We ran PET-OMat-S (machine-learned potential) on V3B4 [Immm] (+2% uniaxial strain along [100]) and found that its strain energy is 6.030 meV per atom and its tension-positive uniaxial stress is 11.26 GPa.
We ran r2SCAN on PtRhB2 [I-4m2] (at 3 GPa) (remark: without LO-TO splitting) and found that its highest optical phonon frequency at Γ is 828 cm^-1.
When TaSn [P6/mmm] is calculated with r2SCAN, the average volume per atom is 23 Å³/atom.
We ran PET-OMAD-S (machine-learned potential) on LaTaNbAu$_2$ [I$\bar{4}$m2] and found that its average volume per atom is 21 Å³/atom.
We ran PET-OMat-S (machine-learned potential) on ZrVC [P21/m] and found that its lowest zone-centre optic mode frequency (negative when imaginary) is 167.4 cm^-1.
When RbLiWO$_4$ [I$\bar{4}$] (ε = -3.6% along [001], all other strain components zero) is calculated with HSE06+BSE, the binding energy of the lowest zero-momentum exciton is 2.744 eV, the lowest optically allowed excitonic transition energy is 4.082 eV and the BSE refractive index at 589 nm is 1.711.
We ran MACE-MPA-0 (machine-learned potential) on ordered AlP$_{0.5}$Sb$_{0.5}$ [Pmc2$_1$] (uniaxial [001] strain of +1.2%) and found that its strain energy is 1.353 meV per atom and its tension-positive uniaxial stress is 1.453 GPa.
When Mo$_4$AuC$_2$As [P$\bar{6}$m2] (fixed Ta$_4$AuC$_2$As cell) is calculated with HSE06, the calculated E$_g$ is 0.0 eV.
We ran OFR2 on In$_2$Ga$_2$NP$_2$As [Pmm2] and found that its average volume per atom is 21 Å³/atom.
When SrWO4 (I41/a) is measured, the thermal conductivity is 3 W/(m K) (single crystal, 298 K) and the thermal conductivity is 2.948 W/(m K) (scheelite, along c). When scheelite strontium tungstate [I4$_1$/a] is calculated with PBEsol, the lowest zone-centre optic mode frequency (negative when imaginary) is 68.81 cm^-1, the direction-averaged lattice contribution to the thermal conductivity at room temperature is 2.497 W m⁻¹ K⁻¹, the lattice thermal conductivity parallel to c (300 K) is 2.344 W m⁻¹ K⁻¹ and the isotopically pure lattice thermal conductivity κ$_{pure}$ at room temperature, averaged over x, y and z is 2.507 W m⁻¹ K⁻¹.
When RbK3Zn2As2H2 [Pm] is calculated with SevenNet-l3i5+D3(BJ) (machine-learned potential), the average volume per atom is 25 Å³/atom.
When Cs3RbN6Cl2 [P4] is calculated with PET-OMat-S (machine-learned potential) (remark: without LO-TO splitting), the highest optical phonon frequency at Γ is 2134 cm^-1.
We ran HSE12s on SrAg$_2$S$_2$ [P$\bar{3}$m1] and found that its calculated E$_g$ is 2.0 eV.
We ran HSE06 on SrAgAuAl$_3$ [P6$_3$/mmc] and found that its average DOS within approximately ±0.4 eV of the Fermi level is 0.251 states/eV per atom, its shear modulus (VRH average) is 47.84 GPa, its VRH-averaged elastic modulus E is 119.2 GPa, its highest Γ-point phonon frequency of the simulation cell is 359.5 cm^-1, its alloy formation enthalpy from the P6/mmm parent compounds SrAg$_2$Al$_3$ and SrAu$_2$Al$_3$ is 0.124 meV per atom and its Poisson's ratio from the Hill-averaged bulk and shear moduli is 0.246.
When ordered Mg$_{0.2}$Cd$_{0.8}$O [I$\bar{4}$] (uniaxial [001] strain of -2.25%) is calculated with MACE-MPA-0 (machine-learned potential) (remark: without LO-TO splitting), the highest optical phonon frequency at Γ is 478 cm^-1.
When BeZnTe$_2$ [P$\bar{4}$m2] is calculated with PBEsol (remark: doubtful: two programs disagree under PBEsol), the direction-averaged lattice contribution to the thermal conductivity at room temperature is 20.92 W m⁻¹ K⁻¹, the κ$_{lat}$ ⊥ c at room temperature is 21.97 W m⁻¹ K⁻¹ and the isotopically pure lattice thermal conductivity κ$_{pure}$ at room temperature, averaged over x, y and z is 22.74 W m⁻¹ K⁻¹.
When Sr$_2$CN$_2$BrI [Cm] is calculated with GW (G0W0 from r2SCAN), the calculated E$_g$ is 5.9 eV.
When VFeCoGa [F$\bar{4}$3m] (under biaxial strain of +1.6% in the (001) plane) is calculated with r2SCAN (remark: doubtful), the lowest zone-centre optic mode frequency (negative when imaginary) is 203.5 cm^-1.
We ran r2SCAN on cesium hexachlorozirconate [P$\bar{3}$m1] (ε = +1.5% along [1$\bar{1}$00], all other strain components zero) (remark: without LO-TO splitting) and found that its highest optical phonon frequency at Γ is 318 cm^-1.
We ran DD-r2SCANH on ScAs3Se6 [R3m] and found that its calculated direct band gap is 1.038 eV.
When BaMgAu$_2$In$_2$ [P$\bar{3}$m1] is calculated with HSEsol, the average volume per atom is 25 Å³/atom.
We ran r2SCAN on Hf$_2$AuB$_2$ [Cmmm] and found that its average volume per atom is 14 Å³/atom.
When BaTiAs$_2$O$_8$ [P$\bar{3}$m1] is calculated with PBEsol, the average volume per atom is 15 Å³/atom.
We ran PBEsol on Sn$_3$PbSi$_2$ [Imm2] (fixed Sn$_3$GeSi$_2$ cell) and found that its average DOS within approximately ±0.2 eV of the Fermi level is 0.049 states/eV per atom.
We ran rSCAN on ScGa3Al4N8 [P3m1] and found that its calculated direct band gap is 3.513 eV.
When ZrNiCuSi$_2$ [I$\bar{4}$m2] (uniaxial [100] strain of -1.2%) is calculated with PBEsol, the average volume per atom is 14 Å³/atom.
When CdHg$_2$ZnS$_4$ [Cm] is calculated with r2SCAN, the ΔH$_f$ is -0.6 eV/atom.
When YInCO [R-3m] is calculated with HSE12, the lowest zone-centre optic mode frequency (negative when imaginary) is 71.74 cm^-1.
We ran PBEsol on Zr$_4$AsP$_3$Te$_2$Se$_2$ [P1] and found that its shear modulus (VRH average) is 73.72 GPa, its VRH-averaged elastic modulus E is 179.9 GPa, its highest Γ-point phonon frequency of the simulation cell is 327.1 cm^-1, its alloy formation enthalpy from the Imm2 parent compounds Zr$_2$As$_2$TeSe and Zr$_2$P$_2$TeSe is 2.066 meV per atom, its Poisson's ratio from the Hill-averaged bulk and shear moduli is 0.220 and its v$_L$ (polycrystal) is 5.617 km/s.
When Na$_3$TaS$_2$Se$_2$ [Fmm2] is calculated with PET-OMAD-S (machine-learned potential), the average volume per atom is 24 Å³/atom.
We ran PBEsol on CaPd2Sn [R-3m] (remark: without LO-TO splitting) and found that its highest optical phonon frequency at Γ is 228 cm^-1.
When WRuCu$_2$ [Ama2] is calculated with PBEsol, the bulk modulus B$_0$ is 249 GPa.